orthorhombic InTlS (space group Cmcm), using the KInS cell parameters
functional: DFT (PBEsol)
theoretical E_gap: 0.0 eV

tetragonal IrCoLuGe2 (space group I-4m2)
functional: PBEsol+DMFT
theoretical E_gap: 0.0 eV

SrMgAsBr (space group P4/nmm)
functional: HSE06 hybrid DFT
theoretical E_gap: 2.2 eV

orthorhombic Be2SbN3 (space group Cmc2_1)
functional: HSE06 hybrid DFT
theoretical E_gap: 3.2 eV